DFT results

Task: estimate the r2SCAN result for a (1 1 0) slab of orthorhombic YZr₂N in Cmmm.
Answer: E_surf 1.7 J m⁻²

Q: What does r2SCAN give for orthorhombic Nd₃NS₃ in Pnma?
A: The shear modulus G is 32 GPa and the modulus of elasticity is 83 GPa.

Q: What does r2SCAN give for CoCrO3 in R3c?
A: The maximum local magnetic moment is 2.35 μ_B, the magnetization is 0.77 T and the energy advantage of parallel spin alignment over the best alternative arrangement is 17 meV per magnetic atom.

Q: What does r2SCAN+U give for orthorhombic Ti₂SnO₆ in Imma?
A: The bulk modulus B0 is 187 GPa.

Task: estimate the HSE06 result for orthorhombic Ba₃CaS₄ in Cmmm.
Answer: theoretical min. direct gap 3.07 eV and theoretical SOC-corrected band gap 2.97 eV

Q: What does HSE06 give for tetragonal LiAg₂VO₄ in I4̄2m?
A: The theoretical min. direct gap is 3.18 eV.

Task: estimate the band alignment in G0W0 (on r2SCAN's bands) result for a (101̄1) slab of rhombohedral TlAl₃(BO₃)₄ in R32.
Answer: quasiparticle ionisation energy (IE) from G_0W_0 9.71 eV and depth of the G0W0 conduction band minimum below the vacuum level at the most stable surface 5.41 eV

Task: estimate the r2SCAN result for a (1 1 1) slab of orthorhombic V₂W in Fmmm.
Answer: work function φ 4.3 eV